[DD-r2SCAN] diamond cubic Si (space group Fd3̄m, No. 227), Li–Au defect pair (Liᵢ–Au(Si)), μ_tot(q = -1) = 1 μB, μ_tot(q = -2) = 0 μB (remark: such values missed their lab check): relaxation energy (charge -1, from the geometry of charge -2) = 0.10 eV, Huang Rhys factor (charge -1, from the geometry of charge -2) = 5.5, effective phonon energy (charge -1, along the -1/-2 configuration coordinate) = 18 meV, relaxation energy (charge -2, from the geometry of charge -1) = 0.10 eV, Huang Rhys factor (charge -2, from the geometry of charge -1) = 5.6, effective phonon energy (charge -2, along the -1/-2 configuration coordinate) = 18 meV
[HSE06+D3(BJ)//r2SCAN+rVV10] Fe_4 cluster on 1L-MoTe₂, unreacted adsorbed state (remark: the same calculation in r2SCAN+rVV10 missed its lab check; rests on an intact structure that is metastable against reacting with the surface; the program warned about an electronic state; the flat form isn't level): energy of the heaped or upright form less the flat-lying form = 0.39 eV